Computed values

Hg₃SSe₂ (P3m1, #156), -2.4% axial strain in the [112̄0] direction
functional: GAM
E_strain: 2.098 meV/atom
uniaxial tensile stress (negative in compression): -0.867 GPa

TaNbAs4 (Cm), -3% uniaxial strain along [001]
functional: MACE-MPA-0 (machine-learned potential)
E_strain: 9.350 meV/atom
uniaxial tensile stress (negative in compression): -5.424 GPa